Compound & Symmetry & Theory & Result \\
\hline
Sc$_3$RhIr$_2$ & P-3m1 & r2SCAN & E$_{form}$ -1.1 eV/atom \\
ScMo$_3$ & Immm & r2SCAN & imaginary part of the interband dielectric function at 3 eV 20; imaginary part of the interband dielectric function at 5 eV 15 \\